DFT results

O6PbV2 (space group P-31m, No. 162) was studied in GGA-PBEsol (remark: doubtful: the gap is so narrow that the bands may be inverted), where its directionally averaged hole effective mass (harmonic mean) equals 0.624 m₀.
C4H12F4O2Se2Sn2 (space group P-1, No. 2) was studied in PBEsol+D3(BJ), where its directionally averaged hole effective mass (harmonic mean) equals 2.364 m₀.
cinnabar-type HgO (biaxial ε_∥ = -0.75%, (10-10) plane) was studied in rev-vdW-DF2 (remark: doubtful), where its directionally averaged hole effective mass (harmonic mean) equals 1.578 m₀.
Within rVV10, C10H9N3 (space group P-1, No. 2) (at 2 GPa) is found to have a directionally averaged hole effective mass (harmonic mean) of 2.364 m₀.
AlF6K3 (space group I4/mmm, No. 139) was studied in r²SCAN (remark: doubtful), where its directionally averaged hole effective mass (harmonic mean) equals 5.907 m₀.
Within r2SCAN+rVV10, C6H4F8N2O6 (space group P-1, No. 2) ((100) biaxial strain, ε_∥ = +1.6%, ε_⊥ = 0) (remark: doubtful) is found to have a directionally averaged hole effective mass (harmonic mean) of 5.949 m₀.
Within r²SCAN, AlHgInS2Te2 (space group C2, No. 5) is found to have a directionally averaged hole effective mass (harmonic mean) of 0.344 m₀.
Within r²SCAN, Cd5PbS4Se2 (space group P3m1, No. 156) is found to have a directionally averaged hole effective mass (harmonic mean) of 0.449 m₀.